formula; symmetry; system; method; remark; result
zinc-blende GeSi; F-43m; W on Si's site, with the pure elements as reservoirs; rev-vdW-DF2 with HSE06 band edges; not checked against measurements; "formation energy (E_F = E_g/2) 3.88 eV; favored charge state for the Fermi level at the gap center 0.00 e"
single-layer SnSe with the SnS-type structure; -; at +2% strain along the armchair axis with the other axis held, in a form with no polar shift, on the polar form's lattice; DFT (LDA); not checked against measurements; E_tot w.r.t. the polar form 3.13 meV per 4-atom cell